With PBE, we obtain for ordered Cs<sub>0.5</sub>Na<sub>0.5</sub>F (P4/mmm) (remark: doubtful: the cell and its end members may not have kept one structure) a mixing enthalpy with respect to Fm-3m CsF and Fm-3m NaF of 219.0 meV per atom.